DFT results

The H_i^{0} defect in Zr3Ru2Si4 (C2/m, monoclinic) (supercell of 27 atoms) was studied in hybrid DFT (HSE06), where its near-Fermi-level density of states (DOS, window half-width ≈ 0.4 eV) equals 0.380 states/eV per atom.

The Ge_In defect (site 4 of 6) in Au5Ag2In6Sb2 (P1, triclinic) (on 1 of 12 sublattice sites) was studied in v2-sregTM, where its near-Fermi-level density of states (DOS, window half-width ≈ 0.4 eV) equals 0.329 states/eV per atom.

Within hybrid DFT (HSE06), the Ir_Rh defect (next to 6 Al and 3 U) in URhAl (P-62m, hexagonal) (on 1 of 9 sublattice sites) is found to have a near-Fermi-level density of states (DOS, window half-width ≈ 0.4 eV) of 0.498 states/eV per atom, a spin polarization near EF of 6.82 %, a total magnetic moment per cell of 20.48 μB and a highest spin moment of any atom of 1.990 μB.

Within DFT-PBEsol, the V_Sr^{0} defect (13-fold site) in Sr4Zn (I4/mmm, tetragonal) (supercell of 25 atoms) is found to have a near-Fermi-level density of states (DOS, window half-width ≈ 0.4 eV) of 1.177 states/eV per atom.

Zr3Ta3Al2C4 (P3m1, trigonal) was studied in optB88-vdW, where its near-Fermi-level density of states (DOS, window half-width ≈ 0.4 eV) equals 0.328 states/eV per atom.

The P_C defect (site 3 of 3) in Hf3Zr2C3N2 (Cm, monoclinic) (on 1 of 9 sublattice sites) was studied in DFT (r2SCAN), where its near-Fermi-level density of states (DOS, window half-width ≈ 0.4 eV) equals 0.227 states/eV per atom.

Within WC, CaCu2Zn2 (I4/mmm, tetragonal) is found to have a near-Fermi-level density of states (DOS, window half-width ≈ 0.4 eV) of 0.438 states/eV per atom.

Within DFT (r2SCAN), Sn3HgMg4S6Te2 (I4mm, tetragonal) is found to have a near-Fermi-level density of states (DOS, window half-width ≈ 0.4 eV) of 0.110 states/eV per atom.

FeMnCo2Ni8 (P-31m, trigonal) was studied in WC, where its near-Fermi-level density of states (DOS, window half-width ≈ 0.4 eV) equals 1.236 states/eV per atom, its spin polarization near EF equals -39.56 % and its highest spin moment of any atom equals 2.832 μB.

Within DFT-PBEsol, a neutral Si vacancy in PdAl4Si (I41/amd) (48-atom cell) is found to have a near-Fermi-level density of states (DOS, window half-width ≈ 0.4 eV) of 0.298 states/eV per atom.

Within DFT (r2SCAN), VRu4Ge3 (I4/mmm, tetragonal) is found to have a near-Fermi-level density of states (DOS, window half-width ≈ 0.4 eV) of 0.364 states/eV per atom, a spin polarization near EF of 55.01 % and a highest spin moment of any atom of 0.955 μB.

A neutral Mg vacancy (next to 4 Ag and 4 Mg) in Mg2LaAg (F-43m) (64-atom cell) was studied in HISS, where its near-Fermi-level density of states (DOS, window half-width ≈ 0.4 eV) equals 0.534 states/eV per atom.

HfNbRh6 (P-6m2, hexagonal) was studied in TM, where its near-Fermi-level density of states (DOS, window half-width ≈ 0.4 eV) equals 0.821 states/eV per atom.

The Zr_Pd^{0} defect (site 1 of 4) in YZr2Pd9 (P4/mmm, tetragonal) (supercell of 24 atoms) was studied in MS-PBEl, where its near-Fermi-level density of states (DOS, window half-width ≈ 0.4 eV) equals 0.408 states/eV per atom.

Within r2SCAN+D3(BJ), In substituting for Pt (next to 6 Se) in PtSeTe (C2/m) (25% In) is found to have a near-Fermi-level density of states (DOS, window half-width ≈ 0.4 eV) of 0.285 states/eV per atom.

The V_Ga^{0} defect (next to 2 Cu and 3 Ga) in SrCuGa6 (P4/mmm, tetragonal) (supercell of 32 atoms) was studied in DFT-PBEsol, where its near-Fermi-level density of states (DOS, window half-width ≈ 0.4 eV) equals 0.289 states/eV per atom.

Within rVV10, NbW3S7Se (Cm, monoclinic) is found to have a near-Fermi-level density of states (DOS, window half-width ≈ 0.4 eV) of 0.308 states/eV per atom.

Within DFT (r2SCAN), the Zr_Ni defect in Ni3In (Pm-3m, cubic) (on 1 of 24 sublattice sites) is found to have a near-Fermi-level density of states (DOS, window half-width ≈ 0.4 eV) of 0.830 states/eV per atom, a spin polarization near EF of -28.98 %, a total magnetic moment per cell of 3.522 μB and a highest spin moment of any atom of 0.480 μB.

The Ag_V^{0} defect in Ag2V3S6Se (P31m, trigonal) (supercell of 36 atoms) was studied in DFT-PBEsol, where its near-Fermi-level density of states (DOS, window half-width ≈ 0.4 eV) equals 0.309 states/eV per atom.

CrPdAs (Pnma, orthorhombic) was studied in hybrid DFT (HSE06), where its near-Fermi-level density of states (DOS, window half-width ≈ 0.4 eV) equals 0.250 states/eV per atom, its spin polarization near EF equals 8.04 % and its highest spin moment of any atom equals 3.638 μB.

Within DFT (r2SCAN), the V_Ga^{0} defect in La8AgGa2 (P-1, triclinic) (supercell of 33 atoms) is found to have a near-Fermi-level density of states (DOS, window half-width ≈ 0.4 eV) of 1.121 states/eV per atom.

The Au_Pd defect in CaMgPd2Ga2 (P-3m1, trigonal) (on 1 of 12 sublattice sites) was studied in r2SCAN+SOC, where its near-Fermi-level density of states (DOS, window half-width ≈ 0.4 eV) equals 0.396 states/eV per atom.

Within HISS, Ta2Ir2Au (P4/mbm, tetragonal) is found to have a near-Fermi-level density of states (DOS, window half-width ≈ 0.4 eV) of 0.392 states/eV per atom.

Within hybrid DFT (HSE06), the V_Pb^{0} defect in Cs2AgPbCl6 (I4/m, tetragonal) (supercell of 40 atoms) (remark: doubtful: the average over energy may be far from the value at the Fermi level itself, and can even change the other way) is found to have a near-Fermi-level density of states (DOS, window half-width ≈ 0.4 eV) of 0.118 states/eV per atom.